DFT results

Task: estimate the DFT-HSE06 result for the P-for-Si substitution in the near-interface region of SiO2 on polar-oriented 4H-SiC (distance from interface 1 0.8 Å, within 4H-SiC, (0001) Si-face in contact with SiO2) (remark: one site in one model; a metastable level; this method missed its lab check).
Answer: ε(0/-1) − E_VBM, 4H-SiC 2.45 eV